Simulation summary

- the gas-phase dissociation ZnPh⁻ → Zn + Ph⁻: ωB97M-V//ωB97X-D3(BJ) (remark: not checked against measurements) dissociation energy at 0 K 1.09 eV
- gas-phase dissociation GeH2(iBu)⁻ → GeH2 + iBu⁻: ωB97M-V//ωB97X-D3(BJ) (remark: not checked against measurements) dissociation energy at 0 K 3.45 eV
- gas-phase dissociation BCl(PH3)⁻ (rearranged) → B(PH3)⁻ + Cl: ωB97M-V//ωB97X-D3(BJ) (remark: not checked against measurements) dissociation energy at 0 K 7.25 eV
- gas-phase dissociation CH2NH2⁻ → CH2=NH + H⁻, parent molecule: aminomethyl radical: ωB97M-V//ωB97X-D3(BJ) (remark: not checked against measurements; the ion is at best metastable) dissociation energy at 0 K 0.31 eV